First-principles data

monoclinic HfO2 in P2_1/c, no. 14, Nb_Hf–V_O pair, charge -3, spin 1, on the O site with 3 Hf at a mean 2.08 Å, about C1 symmetry, nucleus: O with 3 Hf at 2.04 to 2.24 Å and 1 Nb at 2.23 Å, 2.23 Å from the atom with the most spin by HSE06 (remark: the ground state is unsure) => isotropic part of the ¹⁷O hyperfine tensor -0.28 MHz, A_dip(¹⁷O) (A∥ = A_iso + 2A_dip) -2.50 MHz, ¹⁷O C_Q -1.29 MHz, quadrupole asymmetry parameter 0.32, integrated spin magnetization in the atom's Voronoi volume 0.078 electrons, p contribution to the site's PAW-sphere spin magnetisation 0.016 electrons